Calculated properties

MoH2Cp2 adsorbed on Si-terminated tetragonal MoSi2(112) precovered with 4.8 I per nm², 1.65 nm² of surface per periodic cell
functional: RPBE//rev-vdW-DF2
remark: the same calculation in rev-vdW-DF2 missed its lab check on clean surfaces; the surface itself rearranges; the layer rearranges into a higher form than its reference, and a lower one may exist
adsorption energy E_ads (negative = bound): 1.85 eV

Si(100)-(2×1), with one F on each dimer atom, N atom (in C8H24N4Zr; bonded to 2 C and Zr, and to Si of the surface; one of 2 alike) of reacted Zr(NMe2)4 (split into C4H12F2N2Zr (with F2 from the slab, with no bond to the surface) and 2 × C2H6N (on Si)), coverage 0.85 per nm²
functional: r²SCAN ΔSCF on r²SCAN+rVV10 geometries
remark: not checked against measurements; other products may be lower
N 1s XPS chemical shift referenced to nitrogen bonded to 2 C and Zr in gaseous tetrakis(dimethylamido)zirconium(IV): 1.60 eV
initial-state component of the N 1s chemical shift with respect to nitrogen bonded to 2 C and one Zr in gaseous tetrakis(dimethylamino)zirconium: 3.04 eV
final-state (screening) part of the N 1s shift relative to N bonded to 2 C and Zr in gaseous Zr(NMe2)4: -1.44 eV

cadmium(II) telluride (CdTe), Pb_Cd defect, total spin moment of 0 μB in the +2 charge state and 1 μB in the +1 charge state
functional: HISS
remark: from an extrapolated curve; such barriers missed their lab check, and real ones can be far lower
classical activation energy for electron capture at charge +2, from the CC diagram: 1.11 eV

a Si dangling bond (backed by two Si and one O) near the interface of Al2O3 on Si(001), 0.6 Å into the Si from interface 2, the lower (001) face of Si against Al2O3, total charge 0, reaction: Si-H + H′2 → Si-H′ + HH′
functional: RPBE
remark: one path at one site in one model; the same calculation in HSE06 missed its lab check
forward barrier height: 1.80 eV
E_a,rev: 1.84 eV
ΔE = E_final − E_initial: -0.04 eV

InGaZnO4 in a low-density amorphous state at 5.24 g/cm³, O atom (of a hydroxyl; neighbours Ga at 1.93 Å (which has 4 O), In at 2.36 Å (6 O), Zn at 2.44 Å (5 O); H at 0.967 Å; 0.97 Å from the defect) at interstitial H (charge +1; as a hydroxyl; nearest metals Ga at 2.5 Å, Zn at 2.7 Å, In at 2.9 Å, Ga at 3.0 Å and In at 3.0 Å), convolved with a 1 eV broadening function, energies calibrated on the observed peak of ZnO
functional: LAK with a full core hole on r²SCAN geometries
remark: such values missed their lab check; a learned potential made the glass
oxygen K-edge photoabsorption onset (defined by σ reaching 0.25 Mb): 533.01 eV
centre of gravity of the oxygen K-edge X-ray absorption spectrum over 528–548 eV: 539.07 eV
1st peak energy in O K-XANES (of 3 peaks): 534.5 eV
O K-edge absorption peak energy (2nd of 3 peaks): 539.5 eV
E_peak (O K-edge absorption, peak 3 of 3): 545.5 eV

*O3 → *O2 + *O on CH2CHCH2*-precovered Ir(211), 1.8 CH2CHCH2* nm⁻², 1.09 nm² of surface per periodic cell
functional: harmonic transition-state theory on RPBE//rev-vdW-DF2
remark: a stray imaginary mode, so a lower structure may lie near; an adsorbed state may be short-lived; it may split as it lands; no saddle, as the path falls straight to the products
log10 of the forward rate constant in s⁻¹ at 200 °C: 12.1
log10 of the forward rate constant in s⁻¹ at 300 °C: 12.1
log10 of the forward rate constant in s⁻¹ at 400 °C: 12.1

hafnium zirconate (HfZrO4) [Pc, #7], Ga_Hf-V_O pair, O site, 2 Hf + 1 Zr neighbours at a mean 2.11 Å, net moment 0 μB at charge -1 and 1 μB at charge -2
functional: HISS
remark: the host also self-traps holes; such values missed their lab check
vertical emission energy for recombination of a valence band hole with the defect in charge state -2: 4.87 eV

shorted MIM structure with TiN(001) plates and a (001)-oriented P4mm KNbO3 insulator, 16 cation planes thick, ending in NbO2 below and KO above, rock-salt TiN strained to fit the film, started as one domain, polarized toward the top interface, polarity named as it started
functional: LDA on r²SCAN+rVV10 geometries
remark: the same calculation in HSE06 missed its lab check; the electrode is strained by up to 6.0%; the film split into two opposed domains, so its polarization and field are only means; carriers spilled into the film in r2SCAN+rVV10, so barriers and fields reflect a pinned band edge, not the interface; rough, as the potential in the film isn't linear
n-type SBH (polarization away from the interface): -0.34 eV
φ_Bn at the interface where P points from the film into the electrode: -0.66 eV
Schottky barrier for holes Φ_Bp (P away from the contact): 1.81 eV
hole injection barrier at the electrode to which the polarization points: 2.12 eV

the gas-phase protolysis Ir(CH3O)2F4 + CH3OH → Ir(CH3O)3F3 + HF
functional: ωB97M-V//ωB97X-D3(BJ)
remark: this method missed its lab check on activation energies; strong spin-orbit coupling is left out
enthalpic barrier on the quartet potential energy surface at 298 K with respect to infinitely separated reactants: 106.0 kJ mol⁻¹

rutile germanium oxide [P4_2/mnm, #136], Ga_Ge-Si_Ge pair, charge +1, spin 1, about Cs symmetry, nucleus: O with 1 Si at 1.83 Å and 2 Ge at 1.92 Å, 4.86 Å from the atom with the most spin, mean of 2 alike
functional: HSE06
isotropic ¹⁷O HFCC: -5.19 MHz
electron–nuclear dipolar coupling constant T for ¹⁷O (A∥ = A_iso + 2T): -5.23 MHz
electric quadrupole interaction constant eQV_zz/h of O-17: 7.22 MHz
nuclear quadrupole coupling asymmetry η: 0.17
spin density integrated over the atom's Voronoi cell: 0.057 electrons
spin-up minus spin-down s occupation in the atom's PAW sphere: 0.002 electrons

AuAl [P21/m], N at a vacancy of Au near Au on Al's site, replacing one 2e Al atom whose nearest neighbor is Au at 2.61 Å, cell with β = 92°
functional: LAK + defect scattering theory
remark: not checked against measurements; less reliable, as a host atom has left its site; may depend on the cell's size
direction-averaged residual resistivity per atomic percent in the dilute limit: 37.8 μΩ cm per at.%

diffusion of Ar along the fcc Rh Σ5 (210)[001] symmetric tilt GB
functional: RPBE
remark: the same calculation in r2SCAN missed its lab check
energy difference between substitutional Ar and the most stable state of Ar there: 0.49 eV
energy of the Ar_Rh–V_Rh pair relative to the most stable Ar state there: 0.00 eV
ΔE_int for Ar (interstitial or interstitialcy, relative to the most stable Ar state there): 1.47 eV

Ag at the Mo/TaN coincidence phase boundary, (110) plane of Mo against the N-terminated (0001) plane of WC-type TaN, interfacial solute density of one atom per 1.05 nm², 15:14 surface cells in coincidence at 0.4°, TaN side strained by 1.4% and -0.7%
functional: r2SCAN
remark: this method missed its lab check; an idealized interface, with no sites tried inside the TaN; the fracture surfaces are metastable
Δ(2γ_int) per solute atom in the Rice-Wang model, solute on the Mo fracture surface (negative = embrittling): -1.85 eV
work of separation with solute minus that without, per area (solute on the Mo side of the fracture): -0.28 J m⁻²

Ge dangling bond (backed by three O) with added NH2 near the interface of GeO2 on Ge(001), 3.6 Å from interface 2 on the amorphous GeO2 side
functional: r2SCAN
remark: one site in one model; this method missed its lab check
relaxed N-H bond length, charge 0: 1.020 Å
ν̃_harm(N-H), charge state 0: 3438 cm^-1
anharmonic N-H stretch vibration wavenumber, q = 0: 3278 cm^-1
harmonic N-D stretching-mode wavenumber in the 0 charge state: 2512 cm^-1
anharmonic N–D stretching-mode wavenumber (q = 0): 2427 cm^-1

germanium (Ge), N_Ge-V_Ge pair, at the measured lattice, charge -2, spin 1/2, about Cs symmetry, nucleus: Ge with 4 Ge at 2.45 to 2.47 Å, 4.32 Å from the atom with the most spin, mean of 2 alike
functional: DD-PBE0 on HSE06 geometries
remark: probably depends on the cell's size; sensitive to the k-mesh
spin density integrated over the atom's Voronoi cell: 0.016 electrons

the reaction HCOOH* → HCO* + OH* on Ru(0001) precovered with 1.3 hfac per nm², 1.59 nm² cell, hfac: hexafluoroacetylacetonate
functional: optB88-vdW//rev-vdW-DF2
remark: the same calculation in rev-vdW-DF2 missed its lab check on clean surfaces' barriers; the clean surface's cell may differ in width
change in transition-state energy from the clean surface, with both energies relative to the gas: -0.17 eV

Ge substituting for Al at the (112)[1-10] symmetric tilt grain boundary in θ-CuAl2, one solute atom per 0.83 nm²
functional: r2SCAN
remark: not checked against measurements; the fracture surfaces are metastable
Rice-Wang change in work of separation per solute atom, solute at its most stable site on either fracture surface (negative if embrittling): -1.10 eV
change in work of separation per unit area (solute at its most stable site on either fracture surface): -0.21 J m⁻²
surface segregation energy from a substitutional site in bulk CuAl2, solute at its most stable site on either fracture surface (negative if bound): -1.14 eV

AlN(10-10), with one OH on each top Al and one H on each top N, band of the Hf-Cl stretch of Cl bonded to Hf (2 modes per cell) at the reacting site after the step O-H* + HfCl4 → O-HfCl3* + HCl, 0.9 nm² cell
functional: HSE06-D3(BJ)
remark: the product may have lower forms
average length of the bonds undergoing the stretching vibration: 2.370 Å

4H-carborundum, Mg_Si defect, 4H polytype, charge -1, nearly C3v symmetry, local vibrational mode: the highest of 4, mostly of atoms other than the defect's Mg, in a phonon gap
functional: r2SCAN
fractional contribution to the mode kinetic energy from a C neighbour 2.08 Å away from the Mg of the defect: 0.56
kinetic energy distribution (KED) fraction for the Mg atom in the defect: 0.06
fractional contribution to the mode kinetic energy from a C neighbour 2.07 Å away from the Mg of the defect: 0.03

hydroxylated (0001) surface of α-Al2O3 with a bridging OH density of 15.3 nm⁻², C atom (in C10H24N3W; bonded to N and 3 C; one of 2 alike) of the adsorbed product of the step O-H* + W(NtBu)2(NMe2)2 → O-W(NtBu)2(NMe2)* + HNMe2, coverage = 0.73/nm2
functional: r²SCAN ΔSCF on r²SCAN+rVV10 geometries
remark: not checked against measurements; the product may have lower forms
core-level C 1s binding-energy shift (relative to C bonded to N and 3 C in gaseous W(NtBu)2(NMe2)2): -1.30 eV
initial-state part of the C 1s shift (relative to C bonded to N and 3 C in gaseous W(NtBu)2(NMe2)2): -0.63 eV
final-state (screening) part of the C 1s shift (relative to C bonded to N and 3 C in gaseous W(NtBu)2(NMe2)2): -0.67 eV

gaseous MgPh, name: phenylmagnesium
functional: ωB97M-V//ωB97X-D3(BJ)
remark: not checked against measurements
adiabatic EA: 1.18 eV

gold (100) surface, bare before adsorption, with 0.7 × 10¹⁴ S atoms/cm² adsorbed, simulation cell with a 1.34 nm² cross-section parallel to the surface
functional: r²SCAN+rVV10
average Bader charge, before surface modification, on surface Au atoms that receive 1 added S: -0.05 e
mean net atomic charge (Bader) after modification, surface Au with 1 added S neighbours: 0.06 e
mean Au–Au back-bond length before modification, for back bonds that stay intact, surface Au bonded to 1 of the added S: 2.891 Å
mean bond distance from surface Au carrying 1 added S to its back-bonded Au neighbors, intact bonds, after modification: 2.939 Å

carbon diffusion along the CSL heterointerface of Rh(111) and Ti(0001), commensurate 16:13 supercell, rotated 13.9°, with Ti strained 1.6%/1.6%
functional: RPBE
remark: the same calculation in r2SCAN missed its lab check; an idealized interface; metastable, as the host can rebuild around the defect
energy difference between substitutional C and the most stable state of C there: 1.34 eV

a-InGaZnO (In:Ga:Zn = 5:1:6), O atom (bonded to 2 In and 2 Zn; 3.07 Å from the defect) at interstitial H (charge +1; as a hydroxyl; nearest metals Zn at 2.4 Å, Ga at 2.6 Å, Zn at 2.6 Å, Zn at 2.7 Å and In at 2.8 Å)
functional: r2SCAN
remark: such values missed their lab check; a learned potential made the glass
¹⁷O quadrupole coupling C_Q (eQV_zz/h): 3.08 MHz
asymmetry parameter of the nuclear quadrupole interaction: 0.81